Computed values

crystal, symmetry, case, functional, remark, result
Ca2HfTaN4 (calcium hafnium tantalum nitride), "P2/m, no. 10", -, hybrid DFT (HSE06), -, mean atomic volume 12.4 Å3/atom
zirconium disulphide (ZrS2), "Pbca, no. 61", -, BEEF-vdW, -, calculated Eg^dir 1.132 eV
CdHg2S3 (cadmium mercury sulfide), "Imm2, no. 44", -, PET-OMat-S (machine-learned potential), without LO-TO splitting, highest phonon wavenumber at q = 0 (without LO–TO splitting) 268 cm^-1
Pd4AuCu intermetallic, "P4/mmm, no. 123", -, rev-vdW-DF2, -, calculated bandgap energy 0.00 eV
RbMgTlF4, I4mm, "+2.4% biaxial strain in the (001) plane, other dimensions held", SCAN+rVV10, -, calculated bandgap energy 4.71 eV
Ba2PtSe (barium platinum selenide), "R-3m, no. 166", -, vdW-DF-cx, -, enthalpy of formation -1.41 eV atom⁻¹
ZnTlAs3O6, R3, -, DFT (PBEsol), -, G_VRH 7.82 GPa; Young's modulus (Voigt–Reuss–Hill average) 21.17 GPa; c11 32.44 GPa; c12 14.22 GPa; c13 21.52 GPa
Pt2Au intermetallic, "I4/mmm, no. 139", in the Pt2Pd lattice, r²SCAN+rVV10, -, electronic DOS in a window of about ±0.2 eV centered on the Fermi energy 1.116 states/eV per atom; mean Fermi velocity ⟨vF⟩ 4.084 10⁵ m/s
Pb3Zn2SeSTe3, Cm, -, MACE-MPA-0 (machine-learned potential), -, enthalpy of formation -0.40 eV atom⁻¹
MgCdZnTeO6, "R3, no. 146", -, r²SCAN+D3(BJ)-ATM, -, low-frequency dielectric constant 11.9
Pd3Ag intermetallic, "I4/mmm, no. 139", -, HISS, -, mean atomic volume 15.6 Å3/atom
TiMoZnAl, Pmmm, on the lattice of TiMoAuAl, rSCAN, -, electronic DOS in a window of about ±0.2 eV centered on the Fermi energy 0.484 states/eV per atom; mean Fermi velocity ⟨vF⟩ 4.318 10⁵ m/s